formula, symmetry, system, theory, result
Ga2Si2O7, P21/c, -, HSE06, theoretical energy gap 5.9 eV
MnPt2Se6, P-31m, (0001) surface, r2SCAN, E_surf 0.0 J/m²
Tl2CuBr4, P4/mmm, -, r2SCAN, shear modulus of elasticity 7 GPa; Young's modulus 19 GPa
ZnAlAsSe, Cc, -, r²SCAN+rVV10, heat of formation -0.7 eV atom⁻¹